According to SCAN, CuNiHf2 (Amm2, #38) has a N(E) within ~0.2 eV of EF of 0.881 states/eV per atom and an average vF of 2.351 10⁵ m/s.
At the GGA-PBE level, Ni3CoGe2Si2 (Pm, #6) (uniaxial strain ε = +3% along [010]) shows a N(E) within ~0.2 eV of EF of 0.306 states/eV per atom.
At the optB88-vdW level, TaTiSr2O6 (P4/mmm, #123) shows a N(E) within ~0.2 eV of EF of 0.218 states/eV per atom.
At the GGA-PBEsol level, ordered Sn0.5Ge0.25Si0.25 (Pmm2, #25) ((001) in-plane biaxial strain of +1%, no out-of-plane cell relaxation) shows a N(E) within ~0.2 eV of EF of 0.060 states/eV per atom.
At the vdW-DF level, SnNiBaTe4 (I-4, #82) (biaxially strained by +1.5% in the (001) plane) shows a N(E) within ~0.2 eV of EF of 0.428 states/eV per atom.
At the WC level, TaNbHfN3 (Amm2) shows a N(E) within ~0.2 eV of EF of 0.422 states/eV per atom.
According to r²SCAN, Ta3Hf2C5 (R-3m, #166) ((0001) in-plane biaxial strain of +2%, no out-of-plane cell relaxation) has a N(E) within ~0.2 eV of EF of 0.257 states/eV per atom.
According to r²SCAN, SnAlSr (P-6m2, #187) (same cell size and shape as SrAlGe) has a N(E) within ~0.2 eV of EF of 0.361 states/eV per atom and an average vF of 6.438 10⁵ m/s.